DFT results

| Formula | Symmetry | System | Method | Remark | Result |
|---|---|---|---|---|---|
| ikunolite (Bi4S3) | - | P substitutional on S (P_{S}) (6-fold site), 1 of 12 replaced | r2SCAN+D3(BJ) | - | near-Fermi-level density of states (DOS, window half-width ≈ 0.4 eV) 0.150 states/eV per atom |
| Co2MnMo | P4/mmm, tetragonal | neutral Mn vacancy (V_{Mn}), 32-atom supercell | r2SCAN+rVV10 | doubtful | near-Fermi-level density of states (DOS, window half-width ≈ 0.4 eV) 0.910 states/eV per atom; DOS spin polarization near EF -24.14 %; net spin magnetic moment per cell 12.59 Bohr magnetons; largest local magnetic moment (spin contribution) 3.003 Bohr magnetons |